Relaxed structures from a DFT study of these cases:
- tricarbonyl(trimethylenemethane)ruthenium adsorbed on a full inhibitor layer of pinacolborane (bound by HBpin → HBpin*; 2.2 per nm²) on bare TiN(100)
- the reaction Ru(tmm)(CO)3 → Ru(tmm)(CO)2* + CO* (Ru(tmm)(CO)3 = tricarbonyl(trimethylenemethane)ruthenium) at a full inhibitor layer of pinacolborane (bound by HBpin → HBpin*; 2.2 per nm²) on bare TiN(100)
- the reaction [C6H13BO2]* + Ru(tmm)(CO)3 → [C6H13BO2]Ru(tmm)(CO)2* + CO (Ru(tmm)(CO)3 = tricarbonyl(trimethylenemethane)ruthenium) at a full inhibitor layer of pinacolborane (bound by HBpin → HBpin*; 2.2 per nm²) on bare TiN(100)
- tricarbonyl(trimethylenemethane)ruthenium adsorbed on a full inhibitor layer of pinacolborane (bound by HBpin → HBpin*; 2.2 per nm²), less one molecule per cell, on bare TiN(100)
- the reaction Ru(tmm)(CO)3 → Ru(tmm)(CO)2* + CO* (Ru(tmm)(CO)3 = tricarbonyl(trimethylenemethane)ruthenium) at a full inhibitor layer of pinacolborane (bound by HBpin → HBpin*; 2.2 per nm²), less one molecule per cell, on bare TiN(100)
- the reaction [C6H13BO2]* + Ru(tmm)(CO)3 → [C6H13BO2]Ru(tmm)(CO)2* + CO (Ru(tmm)(CO)3 = tricarbonyl(trimethylenemethane)ruthenium) at a full inhibitor layer of pinacolborane (bound by HBpin → HBpin*; 2.2 per nm²), less one molecule per cell, on bare TiN(100)

They can include metastable forms and reference structures, such as a clean host or a free molecule. Learned potentials proposed many of the starting structures, and made any amorphous part.

A slab (B4C24H52N80O8Ti80), relaxed in r2SCAN+rVV10 with the first 80 atoms held:
248
Lattice="13.3585 0 0 0 13.3585 0 0 0 25" pbc="T T F"
N 0 0 6
N 6.679 0 6
Ti 4.676 0.668 6
Ti 11.355 0.668 6
N 2.672 1.336 6
N 9.351 1.336 6
Ti 0.668 2.004 6
Ti 7.347 2.004 6
N 5.343 2.672 6
N 12.023 2.672 6
Ti 3.34 3.34 6
Ti 10.019 3.34 6
N 1.336 4.008 6
N 8.015 4.008 6
Ti 6.011 4.676 6
Ti 12.691 4.676 6
N 4.008 5.343 6
N 10.687 5.343 6
Ti 2.004 6.011 6
Ti 8.683 6.011 6
N 0 6.679 6
N 6.679 6.679 6
Ti 4.676 7.347 6
Ti 11.355 7.347 6
N 2.672 8.015 6
N 9.351 8.015 6
Ti 0.668 8.683 6
Ti 7.347 8.683 6
N 5.343 9.351 6
N 12.023 9.351 6
Ti 3.34 10.019 6
Ti 10.019 10.019 6
N 1.336 10.687 6
N 8.015 10.687 6
Ti 6.011 11.355 6
Ti 12.691 11.355 6
N 4.008 12.023 6
N 10.687 12.023 6
Ti 2.004 12.691 6
Ti 8.683 12.691 6
Ti 0 0 8.112
Ti 6.679 0 8.112
N 4.676 0.668 8.112
N 11.355 0.668 8.112
Ti 2.672 1.336 8.112
Ti 9.351 1.336 8.112
N 0.668 2.004 8.112
N 7.347 2.004 8.112
Ti 5.343 2.672 8.112
Ti 12.023 2.672 8.112
N 3.34 3.34 8.112
N 10.019 3.34 8.112
Ti 1.336 4.008 8.112
Ti 8.015 4.008 8.112
N 6.011 4.676 8.112
N 12.691 4.676 8.112
Ti 4.008 5.343 8.112
Ti 10.687 5.343 8.112
N 2.004 6.011 8.112
N 8.683 6.011 8.112
Ti 0 6.679 8.112
Ti 6.679 6.679 8.112
N 4.676 7.347 8.112
N 11.355 7.347 8.112
Ti 2.672 8.015 8.112
Ti 9.351 8.015 8.112
N 0.668 8.683 8.112
N 7.347 8.683 8.112
Ti 5.343 9.351 8.112
Ti 12.023 9.351 8.112
N 3.34 10.019 8.112
N 10.019 10.019 8.112
Ti 1.336 10.687 8.112
Ti 8.015 10.687 8.112
N 6.011 11.355 8.112
N 12.691 11.355 8.112
Ti 4.008 12.023 8.112
Ti 10.687 12.023 8.112
N 2.004 12.691 8.112
N 8.683 12.691 8.112
Ti 4.692 0.665 10.24
Ti 11.377 0.675 10.214
N 2.671 1.336 10.237
N 9.353 1.333 10.232
Ti 0.652 2 10.215
Ti 7.334 2.002 10.221
N 5.342 2.678 10.238
N 12.023 2.672 10.247
Ti 10.031 3.34 10.232
Ti 3.348 3.352 10.219
N 1.336 4 10.234
N 8.016 4.009 10.229
Ti 6.008 4.68 10.208
Ti 12.696 4.669 10.219
N 4.005 5.347 10.243
N 10.685 5.348 10.229
Ti 1.992 6.012 10.23
Ti 8.665 6.016 10.211
N -0.001 6.677 10.24
Ti 4.685 7.338 10.241
Ti 11.377 7.353 10.216
N 2.668 8.016 10.237
N 9.355 8.013 10.232
Ti 0.655 8.68 10.22
Ti 7.343 8.692 10.23
N 5.346 9.354 10.243
N 12.021 9.35 10.243
Ti 3.346 10.02 10.217
Ti 10.023 10.018 10.226
N 1.335 10.678 10.233
N 8.02 10.686 10.217
Ti 12.692 11.347 10.217
Ti 6.028 11.36 10.231
N 4.012 12.024 10.229
N 10.683 12.027 10.231
Ti 1.991 12.687 10.229
Ti 8.664 12.681 10.219
N 0 13.354 10.237
N 6.682 0 10.252
N 6.68 6.681 10.257
Ti 2.725 1.316 12.222
Ti 9.354 1.323 12.212
Ti 5.321 2.621 12.238
Ti 8.102 3.974 12.216
Ti 1.375 4.051 12.222
Ti 10.682 5.357 12.218
Ti 2.722 7.997 12.228
Ti 9.358 7.999 12.216
Ti 5.302 9.308 12.24
Ti 1.376 10.73 12.222
Ti 3.957 12.044 12.229
Ti 10.682 12.041 12.22
Ti 6.693 0.099 12.318
N 11.342 0.665 12.319
Ti 11.934 2.719 12.312
N 3.332 3.328 12.336
Ti 3.924 5.388 12.304
N 8.701 6.011 12.342
Ti 13.337 6.592 12.3
Ti 6.721 6.754 12.317
N 11.341 7.344 12.317
Ti 11.927 9.399 12.305
Ti 8.096 10.64 12.259
N 8.701 12.706 12.33
Ti 13.332 13.264 12.295
N 4.671 0.667 12.393
N 7.361 2.018 12.382
N 10.017 3.343 12.415
N 6.011 4.662 12.398
N 12.691 4.675 12.356
N 1.998 6.015 12.38
N 4.685 7.356 12.373
N 7.35 8.677 12.385
N 3.339 10.02 12.363
N 10.02 10.021 12.406
N 12.691 11.353 12.355
N 2.007 12.689 12.361
N 0.675 2.006 12.468
N 0.671 8.693 12.49
N 6.03 11.335 12.462
B 5.873 4.714 13.919
B 6.463 11.377 13.947
B 0.512 1.862 13.992
B 0.457 8.581 14.013
H 7.632 10.832 14.094
O 4.489 5.115 14.345
O 0.167 0.438 14.353
O 12.617 2.561 14.425
H 6.157 3.612 14.436
O 6.671 5.861 14.419
O 0.16 7.147 14.378
O 12.518 9.231 14.402
O 6.569 12.785 14.386
H 10.874 6.264 14.523
H 3.779 12.774 14.455
H 10.837 13.062 14.54
H 1.52 2.238 14.615
H 4.021 7.81 14.724
H 10.07 8.093 14.747
H 1.408 9.034 14.666
H 10.139 1.611 14.841
O 5.591 10.723 14.897
H 12.102 5.076 15.024
H 12.006 11.795 14.987
H 3.098 11.259 15.124
H 2.66 6.758 15.166
H 6.015 8.343 15.165
H 4.817 1.16 15.32
C 11.593 6.001 15.301
C 3.704 12.14 15.348
C 11.556 12.741 15.296
C 12.662 0.412 15.505
C 3.659 7.09 15.458
C 12.63 7.1 15.511
H 10.18 9.682 15.505
C 12.146 1.923 15.629
C 4.568 5.877 15.57
C 10.504 8.642 15.585
C 12.022 8.581 15.588
C 10.635 2.069 15.699
H 10.373 3.129 15.704
C 6.125 6.23 15.701
C 5.08 11.692 15.824
C 6.139 12.854 15.758
C 6.418 7.696 15.941
C 5.588 0.88 16.039
H 6.394 1.615 15.967
H 7.5 7.846 15.969
H 3.179 12.744 16.091
H 11.029 5.83 16.221
H 11.004 12.577 16.225
H 3.578 7.603 16.42
H 7.757 11.577 16.433
H 8.139 13.303 16.363
H 2.989 4.758 16.48
H 0.537 5.718 16.54
H 10.1 8.219 16.508
H 0.504 12.29 16.469
H 10.244 1.61 16.609
H 6.748 4.324 16.558
C 7.366 12.578 16.623
H 0.493 2.713 16.722
H 4.577 4.023 16.706
C 4.041 4.971 16.678
C 6.858 5.391 16.747
H 7.921 5.637 16.694
C 0.122 6.713 16.718
H 0.262 9.491 16.747
C 0.163 13.306 16.677
H 1.039 0.582 16.801
C 12.767 2.673 16.808
H 12.388 3.695 16.812
C 12.538 9.377 16.786
H 12.091 10.371 16.766
H 0.951 7.404 16.86
H 6.003 8.023 16.898
H 5.167 0.928 17.046
H 4.198 10.254 17.144
C 4.959 11.037 17.189
H 5.901 10.58 17.49
H 12.888 6.676 17.634
H 12.958 13.294 17.613
H 4.116 5.451 17.657
H 12.267 8.901 17.729
H 7.139 12.674 17.686
H 12.505 2.21 17.76
H 6.504 5.607 17.756
H 4.657 11.764 17.947

A slab (B4C31H58N80O11RuTi80), relaxed in r2SCAN+rVV10 with the first 80 atoms held:
265
Lattice="13.3585 0 0 0 13.3585 0 0 0 30" pbc="T T F"
N 0 0 6
N 6.679 0 6
Ti 4.676 0.668 6
Ti 11.355 0.668 6
N 2.672 1.336 6
N 9.351 1.336 6
Ti 0.668 2.004 6
Ti 7.347 2.004 6
N 5.343 2.672 6
N 12.023 2.672 6
Ti 3.34 3.34 6
Ti 10.019 3.34 6
N 1.336 4.008 6
N 8.015 4.008 6
Ti 6.011 4.676 6
Ti 12.691 4.676 6
N 4.008 5.343 6
N 10.687 5.343 6
Ti 2.004 6.011 6
Ti 8.683 6.011 6
N 0 6.679 6
N 6.679 6.679 6
Ti 4.676 7.347 6
Ti 11.355 7.347 6
N 2.672 8.015 6
N 9.351 8.015 6
Ti 0.668 8.683 6
Ti 7.347 8.683 6
N 5.343 9.351 6
N 12.023 9.351 6
Ti 3.34 10.019 6
Ti 10.019 10.019 6
N 1.336 10.687 6
N 8.015 10.687 6
Ti 6.011 11.355 6
Ti 12.691 11.355 6
N 4.008 12.023 6
N 10.687 12.023 6
Ti 2.004 12.691 6
Ti 8.683 12.691 6
Ti 0 0 8.112
Ti 6.679 0 8.112
N 4.676 0.668 8.112
N 11.355 0.668 8.112
Ti 2.672 1.336 8.112
Ti 9.351 1.336 8.112
N 0.668 2.004 8.112
N 7.347 2.004 8.112
Ti 5.343 2.672 8.112
Ti 12.023 2.672 8.112
N 3.34 3.34 8.112
N 10.019 3.34 8.112
Ti 1.336 4.008 8.112
Ti 8.015 4.008 8.112
N 6.011 4.676 8.112
N 12.691 4.676 8.112
Ti 4.008 5.343 8.112
Ti 10.687 5.343 8.112
N 2.004 6.011 8.112
N 8.683 6.011 8.112
Ti 0 6.679 8.112
Ti 6.679 6.679 8.112
N 4.676 7.347 8.112
N 11.355 7.347 8.112
Ti 2.672 8.015 8.112
Ti 9.351 8.015 8.112
N 0.668 8.683 8.112
N 7.347 8.683 8.112
Ti 5.343 9.351 8.112
Ti 12.023 9.351 8.112
N 3.34 10.019 8.112
N 10.019 10.019 8.112
Ti 1.336 10.687 8.112
Ti 8.015 10.687 8.112
N 6.011 11.355 8.112
N 12.691 11.355 8.112
Ti 4.008 12.023 8.112
Ti 10.687 12.023 8.112
N 2.004 12.691 8.112
N 8.683 12.691 8.112
Ti 4.689 0.668 10.244
Ti 11.381 0.664 10.207
N 2.679 1.336 10.234
N 9.354 1.332 10.238
Ti 0.678 1.99 10.209
Ti 7.34 2.028 10.246
N 12.025 2.672 10.234
Ti 3.349 3.343 10.229
Ti 9.998 3.349 10.249
N 1.339 4 10.233
N 8.008 4.011 10.216
Ti 6.026 4.672 10.232
Ti 12.702 4.681 10.214
N 4.007 5.346 10.237
N 10.684 5.346 10.232
Ti 1.988 6.017 10.22
Ti 8.658 5.992 10.235
N 13.354 6.682 10.236
Ti 4.685 7.337 10.237
Ti 11.371 7.355 10.212
N 2.667 8.019 10.234
N 9.351 8.007 10.231
Ti 0.651 8.678 10.219
Ti 7.345 8.687 10.233
N 5.345 9.352 10.242
N 12.019 9.351 10.239
Ti 3.343 10.022 10.221
Ti 10.021 10.019 10.218
N 1.336 10.681 10.237
N 8.016 10.685 10.214
Ti 12.694 11.344 10.216
Ti 6.024 11.356 10.228
N 4.011 12.025 10.235
N 10.681 12.025 10.23
Ti 1.996 12.696 10.236
Ti 8.656 12.683 10.213
N 0.002 13.352 10.242
N 6.68 0.006 10.255
N 5.343 2.679 10.253
N 6.679 6.678 10.267
Ti 9.372 1.301 12.218
Ti 11.971 2.714 12.228
Ti 1.365 4.065 12.222
Ti 10.696 5.365 12.222
Ti 2.715 8.003 12.226
Ti 9.357 8 12.218
Ti 5.299 9.309 12.236
Ti 1.376 10.724 12.227
Ti 3.956 12.041 12.235
Ti 10.675 12.037 12.212
Ti 6.693 0.1 12.324
N 11.352 0.663 12.331
Ti 2.727 1.322 12.27
Ti 5.317 2.635 12.269
N 3.327 3.345 12.329
Ti 8.142 3.957 12.334
Ti 3.904 5.397 12.294
N 8.706 6.033 12.35
Ti 13.339 6.599 12.299
Ti 6.721 6.744 12.33
N 11.341 7.346 12.302
Ti 11.919 9.4 12.303
Ti 8.094 10.639 12.254
N 8.703 12.7 12.325
Ti 13.307 13.253 12.303
N 4.674 0.669 12.398
N 0.669 2.009 12.446
N 7.355 1.991 12.375
N 10.079 3.321 12.38
N 5.993 4.666 12.412
N 12.693 4.669 12.358
N 1.988 6.025 12.371
N 4.679 7.36 12.36
N 7.345 8.673 12.385
N 3.336 10.02 12.37
N 10.014 10.02 12.396
N 12.684 11.351 12.365
N 2.002 12.68 12.354
N 0.664 8.699 12.51
N 6.028 11.331 12.458
B 0.87 1.716 13.93
B 5.766 4.712 13.929
B 6.466 11.38 13.943
B 0.397 8.59 14.034
H 7.633 10.825 14.086
H 2.141 1.586 14.163
O 4.381 5.178 14.31
O 0.241 0.427 14.361
H 5.906 3.566 14.423
C 8.547 3.718 14.423
O 0.134 7.148 14.377
O 12.422 9.198 14.384
O 6.589 12.789 14.369
O 6.586 5.815 14.472
H 10.879 6.144 14.45
H 3.82 12.806 14.469
H 9.996 7.879 14.603
H 3.959 7.893 14.683
H 1.304 9.085 14.714
H 10.984 1.144 14.815
O 0.253 2.705 14.799
O 5.594 10.741 14.898
H 12.167 5.021 14.964
H 11.244 12.766 15.024
H 2.562 6.865 15.091
H 5.979 8.334 15.09
C 11.599 5.91 15.239
H 3.106 11.329 15.194
H 9.981 9.498 15.32
H 4.887 1.189 15.354
C 3.563 7.175 15.402
C 10.359 8.481 15.439
C 3.748 12.193 15.377
C 11.429 0.391 15.466
O 8.944 3.472 15.472
C 4.441 5.941 15.534
C 12.566 7.062 15.479
C 11.878 8.505 15.526
C 12.931 0.583 15.63
C 5.998 6.246 15.718
C 5.12 11.721 15.836
C 6.194 12.863 15.754
C 6.331 7.71 15.909
C 5.676 0.898 16.049
H 6.492 1.618 15.959
C 13.327 2.059 16.046
H 11.347 2.965 16.016
H 7.416 7.825 15.972
H 11.02 5.7 16.138
H 13.229 11.887 16.113
H 3.268 12.835 16.119
H 8.218 13.269 16.309
H 10.928 0.42 16.437
H 2.8 4.862 16.36
H 3.471 7.686 16.363
H 9.939 8.052 16.351
H 7.797 11.549 16.392
H 2.062 1.641 16.46
H 0.514 5.757 16.55
C 3.846 5.044 16.615
C 7.436 12.561 16.586
C 0.1 12.857 16.555
C 12.188 2.841 16.692
H 4.354 4.081 16.662
H 6.525 4.359 16.681
C 0.034 6.723 16.717
H 11.747 10.279 16.716
H 1.179 12.921 16.678
C 6.651 5.431 16.831
H 7.72 5.647 16.838
H 5.894 8.094 16.832
C 12.256 9.315 16.763
H 13.329 9.497 16.807
C 1.207 2.123 16.935
H 0.817 7.46 16.89
H 12.557 3.819 16.991
H 5.291 0.954 17.07
H 1.462 3.17 17.105
H 4.23 10.307 17.178
C 5.008 11.073 17.205
H 5.945 10.6 17.494
H 12.982 12.91 17.537
H 11.851 2.229 17.572
H 3.885 5.518 17.598
H 12.768 6.649 17.61
H 11.943 8.81 17.678
H 7.239 12.672 17.653
H 6.244 5.697 17.808
H 1.031 1.649 17.903
H 4.735 11.812 17.963
O 8.216 1.958 18.424
O 10.064 6.008 18.536
C 9.263 2.393 18.612
C 10.401 4.914 18.677
Ru 10.925 3.154 19.09
H 12.705 1.003 19.776
H 0.341 3.303 19.784
C 11.817 1.424 20.234
C 12.789 3.655 20.257
H 11.09 0.714 20.607
H 12.811 4.664 20.648
C 11.906 2.707 20.849
C 10.619 3.261 21.208
H 9.854 2.591 21.58
H 10.583 4.27 21.601

A slab (B4C24H52N80O8Ti80), relaxed in r2SCAN+rVV10 with the first 80 atoms held:
248
Lattice="13.3585 0 0 0 13.3585 0 0 0 25" pbc="T T F"
N 0 0 6
N 6.679 0 6
Ti 4.676 0.668 6
Ti 11.355 0.668 6
N 2.672 1.336 6
N 9.351 1.336 6
Ti 0.668 2.004 6
Ti 7.347 2.004 6
N 5.343 2.672 6
N 12.023 2.672 6
Ti 3.34 3.34 6
Ti 10.019 3.34 6
N 1.336 4.008 6
N 8.015 4.008 6
Ti 6.011 4.676 6
Ti 12.691 4.676 6
N 4.008 5.343 6
N 10.687 5.343 6
Ti 2.004 6.011 6
Ti 8.683 6.011 6
N 0 6.679 6
N 6.679 6.679 6
Ti 4.676 7.347 6
Ti 11.355 7.347 6
N 2.672 8.015 6
N 9.351 8.015 6
Ti 0.668 8.683 6
Ti 7.347 8.683 6
N 5.343 9.351 6
N 12.023 9.351 6
Ti 3.34 10.019 6
Ti 10.019 10.019 6
N 1.336 10.687 6
N 8.015 10.687 6
Ti 6.011 11.355 6
Ti 12.691 11.355 6
N 4.008 12.023 6
N 10.687 12.023 6
Ti 2.004 12.691 6
Ti 8.683 12.691 6
Ti 0 0 8.112
Ti 6.679 0 8.112
N 4.676 0.668 8.112
N 11.355 0.668 8.112
Ti 2.672 1.336 8.112
Ti 9.351 1.336 8.112
N 0.668 2.004 8.112
N 7.347 2.004 8.112
Ti 5.343 2.672 8.112
Ti 12.023 2.672 8.112
N 3.34 3.34 8.112
N 10.019 3.34 8.112
Ti 1.336 4.008 8.112
Ti 8.015 4.008 8.112
N 6.011 4.676 8.112
N 12.691 4.676 8.112
Ti 4.008 5.343 8.112
Ti 10.687 5.343 8.112
N 2.004 6.011 8.112
N 8.683 6.011 8.112
Ti 0 6.679 8.112
Ti 6.679 6.679 8.112
N 4.676 7.347 8.112
N 11.355 7.347 8.112
Ti 2.672 8.015 8.112
Ti 9.351 8.015 8.112
N 0.668 8.683 8.112
N 7.347 8.683 8.112
Ti 5.343 9.351 8.112
Ti 12.023 9.351 8.112
N 3.34 10.019 8.112
N 10.019 10.019 8.112
Ti 1.336 10.687 8.112
Ti 8.015 10.687 8.112
N 6.011 11.355 8.112
N 12.691 11.355 8.112
Ti 4.008 12.023 8.112
Ti 10.687 12.023 8.112
N 2.004 12.691 8.112
N 8.683 12.691 8.112
Ti 4.686 0.667 10.243
Ti 11.379 0.663 10.211
N 2.674 1.336 10.233
N 9.354 1.332 10.233
Ti 0.669 1.994 10.217
Ti 7.332 2 10.224
N 5.341 2.678 10.242
N 12.026 2.671 10.238
Ti 3.346 3.341 10.229
Ti 10.023 3.34 10.229
N 1.338 4 10.236
N 8.014 4.008 10.231
Ti 6.008 4.681 10.207
Ti 12.702 4.68 10.217
N 4.004 5.346 10.242
N 10.685 5.347 10.226
Ti 1.991 6.014 10.227
Ti 8.665 6.017 10.214
N 13.357 6.681 10.239
Ti 4.686 7.34 10.239
Ti 11.375 7.352 10.216
N 2.668 8.017 10.237
N 9.354 8.012 10.229
Ti 0.652 8.677 10.219
Ti 7.343 8.689 10.231
N 12.021 9.35 10.242
N 5.345 9.356 10.243
Ti 3.343 10.021 10.22
Ti 10.021 10.015 10.224
N 1.335 10.681 10.237
N 8.018 10.686 10.215
Ti 12.693 11.346 10.217
Ti 6.027 11.362 10.232
N 4.01 12.024 10.233
N 10.681 12.024 10.232
Ti 1.995 12.697 10.234
Ti 8.66 12.684 10.216
N 0.001 13.353 10.243
N 6.68 0.001 10.252
N 6.68 6.68 10.257
Ti 9.363 1.319 12.214
Ti 5.321 2.626 12.245
Ti 11.956 2.718 12.238
Ti 8.105 3.97 12.22
Ti 1.365 4.064 12.227
Ti 10.681 5.352 12.214
Ti 2.718 8 12.228
Ti 9.36 7.999 12.218
Ti 5.3 9.31 12.238
Ti 1.376 10.725 12.225
Ti 3.956 12.044 12.234
Ti 10.673 12.041 12.214
Ti 6.694 0.101 12.318
N 11.347 0.667 12.334
Ti 2.727 1.327 12.27
N 3.332 3.344 12.333
Ti 3.918 5.387 12.302
N 8.702 6.008 12.345
Ti 13.334 6.592 12.301
Ti 6.725 6.754 12.317
N 11.339 7.338 12.311
Ti 11.922 9.4 12.307
Ti 8.096 10.638 12.256
N 2.002 12.68 12.348
N 8.702 12.705 12.327
Ti 13.309 13.254 12.305
N 4.673 0.668 12.396
N 7.365 2.018 12.383
N 10.027 3.337 12.418
N 6.011 4.664 12.394
N 12.686 4.667 12.365
N 1.996 6.021 12.378
N 4.684 7.358 12.367
N 7.348 8.676 12.386
N 3.337 10.02 12.37
N 10.016 10.02 12.401
N 12.684 11.351 12.368
N 0.659 2.015 12.456
N 0.667 8.695 12.51
N 6.031 11.335 12.465
B 0.874 1.714 13.938
B 5.86 4.716 13.915
B 6.473 11.381 13.947
B 0.416 8.58 14.032
H 2.152 1.585 14.15
H 7.642 10.835 14.09
O 4.477 5.132 14.335
O 0.268 0.408 14.358
H 6.121 3.606 14.429
O 6.668 5.853 14.419
O 0.151 7.138 14.379
O 12.446 9.192 14.394
H 3.805 12.776 14.439
O 6.584 12.79 14.381
H 10.938 6.071 14.527
H 10.045 7.82 14.602
H 4.02 7.839 14.707
H 1.332 9.063 14.71
H 11.041 1.175 14.846
O 0.268 2.678 14.837
O 5.61 10.729 14.905
H 11.259 12.787 15.003
H 12.243 4.995 15.082
H 2.654 6.79 15.145
H 6.017 8.348 15.128
H 3.106 11.277 15.137
H 4.826 1.167 15.299
C 11.665 5.888 15.321
H 9.999 9.46 15.27
C 3.728 12.152 15.339
C 3.653 7.119 15.438
C 10.386 8.452 15.424
C 11.467 0.394 15.474
C 12.615 7.064 15.504
C 11.903 8.498 15.533
C 12.975 0.545 15.638
C 4.557 5.901 15.555
C 6.114 6.242 15.692
C 5.099 11.704 15.823
C 6.152 12.868 15.752
H 6.399 1.63 15.95
C 6.415 7.71 15.913
H 7.497 7.854 15.94
C 5.596 0.894 16.022
C 0.049 1.998 16.086
H 13.236 11.831 16.055
H 3.221 12.78 16.075
H 11.1 5.706 16.238
H 2.159 1.514 16.349
H 11.441 2.895 16.266
H 9.955 8.048 16.343
H 10.972 0.406 16.447
H 3.571 7.63 16.4
H 7.765 11.595 16.447
H 8.153 13.319 16.355
H 2.963 4.809 16.453
C 0.124 12.782 16.527
H 6.715 4.344 16.581
H 0.612 5.809 16.574
C 7.377 12.6 16.621
H 4.535 4.047 16.694
C 4.015 5.004 16.663
H 7.896 5.65 16.71
C 0.124 6.773 16.727
H 11.729 10.276 16.712
H 1.202 12.824 16.652
C 6.831 5.413 16.755
C 12.254 9.322 16.769
H 13.323 9.523 16.822
C 1.35 2.01 16.886
C 12.336 2.735 16.867
H 0.899 7.527 16.854
H 6 8.053 16.864
H 5.17 0.947 17.028
H 1.644 3.048 17.047
H 12.716 3.708 17.181
H 4.21 10.282 17.155
C 4.974 11.061 17.193
H 5.913 10.604 17.5
H 13.009 12.813 17.512
H 4.089 5.485 17.64
H 12.888 6.717 17.641
H 11.943 8.818 17.686
H 7.147 12.711 17.683
H 12.062 2.174 17.764
H 6.468 5.646 17.758
H 1.226 1.532 17.859
H 4.673 11.796 17.944
